Simulation summary

- ZnSiAs2 (R3m), at 300 K: r²SCAN (remark: metallic, and in good metals electrons carry most of the heat; the lattice part leaves out scattering by electrons, so may be too high) lattice thermal conductivity within one 100 nm grain (a) 9.4 W/(m K), lattice thermal conductivity within one 100 nm grain (b) 9.4 W/(m K), lattice thermal conductivity within one 100 nm grain (c) 4.9 W/(m K)
- orthorhombic CuYBaTe3 (No. 63), evaluated at temperature T = 600 K: r2SCAN+rVV10 lattice thermal conductivity within one 100 nm grain (a) 1.1 W/(m K), lattice thermal conductivity within one 100 nm grain (b) 0.44 W/(m K), lattice thermal conductivity within one 100 nm grain (c) 0.67 W/(m K)
- tetragonal GaAgSiSe4 (No. 82), evaluated at temperature T = 600 K: r2SCAN+rVV10 lattice thermal conductivity within one 100 nm grain (a) 0.70 W/(m K), lattice thermal conductivity within one 100 nm grain (b) 0.70 W/(m K), lattice thermal conductivity within one 100 nm grain (c) 0.81 W/(m K)
- NaSr2PuO6 (P21/c), at 600 K: r²SCAN lattice thermal conductivity within one 100 nm grain (a) 1.2 W/(m K), lattice thermal conductivity within one 100 nm grain (b) 1.1 W/(m K), lattice thermal conductivity within one 100 nm grain (c) 1.2 W/(m K)
- rhombohedral MnZnO3 (No. 148), evaluated at temperature T = 300 K: r2SCAN+U lattice thermal conductivity within one 100 nm grain (a) 7.3 W/(m K), lattice thermal conductivity within one 100 nm grain (b) 7.3 W/(m K), lattice thermal conductivity within one 100 nm grain (c) 4.7 W/(m K)
- orthorhombic CrInSe3 (No. 62), evaluated at temperature T = 600 K: r2SCAN+rVV10 lattice thermal conductivity within one 100 nm grain (a) 0.87 W/(m K), lattice thermal conductivity within one 100 nm grain (b) 3.9 W/(m K), lattice thermal conductivity within one 100 nm grain (c) 0.91 W/(m K)
- ScInIrO6 (P-31c), at 600 K: r²SCAN lattice thermal conductivity within one 100 nm grain (a) 3.5 W/(m K), lattice thermal conductivity within one 100 nm grain (b) 3.5 W/(m K), lattice thermal conductivity within one 100 nm grain (c) 3.1 W/(m K)
- tetragonal CrMnGeO6 (No. 102), evaluated at temperature T = 600 K: r2SCAN+U lattice thermal conductivity within one 100 nm grain (a) 7.9 W/(m K), lattice thermal conductivity within one 100 nm grain (b) 7.9 W/(m K), lattice thermal conductivity within one 100 nm grain (c) 9.1 W/(m K)